Computed values

Q: What does optB88-vdW give for intermetallic LaIrPt in No. 74 (remark: without LO-TO splitting)?
A: The maximum zone-center phonon frequency (no LO-TO splitting) is 195 cm^-1.

Q: What does r2SCAN meta-GGA give for KIrS₂ (potassium iridium sulfide) in No. 160 (under uniaxial strain of +3% in the [0001] direction) (remark: without LO-TO splitting)?
A: The maximum zone-center phonon frequency (no LO-TO splitting) is 344 cm^-1.

Q: What does PET-MAD-S 1.6 (machine-learned potential) give for scandium(III) selenide in No. 167?
A: The elastic constant C44 is 40.38 GPa, the Poisson's ratio from the Hill-averaged bulk and shear moduli is 0.289, the polycrystalline P-wave velocity is 5.094 km s⁻¹, the polycrystalline transverse sound velocity is 2.774 km s⁻¹ and the elastic-constant Debye temperature TD is 317.7 K.

Task: estimate the GGA-PBEsol result for SrCaZnN₂ (strontium calcium zinc nitride) in No. 107.
Answer: incompressibility 79 GPa